First-principles data

Compound, Space group, Method, Position of the reflectivity dip [nm], Reflectance at the dip [%]
BaCu2Ga, "P63/mmc, #194", DFT-r2SCAN, 400, 23
PuRu3B2, "P6/mmm, #191", DFT-r2SCAN, 420, 44
In3BiTe, "P21/m, #11", r²SCAN+rVV10, 450, 57
La2AlSn, "Amm2, #38", DFT-r2SCAN, 660, 45
HoNiGa2, "Cmcm, #63", DFT-r2SCAN, 390, 43
Rh6IrPd, "C2/m, #12", DFT-r2SCAN, 400, 74
Cu2TiGa, "Fm-3m, #225", DFT-r2SCAN, 480, 36
K2LiMnCl6, "P-3m1, #164", r²SCAN+U+rVV10, 650, 3
RhPd4Al5, "P4/mmm, #123", DFT-r2SCAN, 470, 21
IrGaGe, "F-43m, #216", DFT-r2SCAN, 570, 43
Mg2CoSi2, "C2/m, #12", DFT-r2SCAN, 670, 47
Ca2GaSi2, "C2/m, #12", DFT-r2SCAN, 660, 36
Nd3NiGa10, Pmmm, DFT-r2SCAN, 460, 52
Sc3Cu2Ag, "P4/mmm, #123", DFT-r2SCAN, 480, 29
SrLaY2Ru, "P4/mmm, #123", DFT-r2SCAN, 580, 43
Ti6PdSb2, "P-62m, #189", DFT-r2SCAN, 450, 47
VCrC2, R-3m, DFT-r2SCAN, 670, 55
MgTiTa, "P4/nmm, #129", DFT-r2SCAN, 490, 50
AuSn2Se, R-3m, r²SCAN+rVV10, 610, 70
Y2RhAuC, "P4/mmm, #123", DFT-r2SCAN, 630, 45
ZnGa8, "I4/mmm, #139", DFT-r2SCAN, 580, 88
Ca6AgZn5, "Cmmm, #65", DFT-r2SCAN, 610, 46
V6MoAl, "Amm2, #38", DFT-r2SCAN, 520, 52
RuIrGaAl, "F-43m, #216", DFT-r2SCAN, 670, 27
La2Ru2Ge2B, "C2/m, #12", DFT-r2SCAN, 730, 42
YSc2Rh, "Immm, #71", DFT-r2SCAN, 400, 40
BaZrZn4, P6/mmm, DFT-r2SCAN, 700, 49
SrAu2, "Imma, #74", DFT-r2SCAN, 730, 35
Sc2Mg2Ag3, "R-3m, #166", DFT-r2SCAN, 420, 44
Mg6In2N, P4/mmm, DFT-r2SCAN, 440, 61
ScAu3, "I4/mmm, #139", DFT-r2SCAN, 530, 41
BaRh2Zn3, "P6/mmm, #191", DFT-r2SCAN, 520, 42